Calculated properties

Q: What does optB86b-vdW on r²SCAN geometries give for dissolved Si in W [Im-3m] (remark: the same calculation in r2SCAN missed its lab check on differences between solutes)?
A: The activation energy for vacancy-mediated diffusion at equilibrium, referenced to the most stable site is 4.81 eV.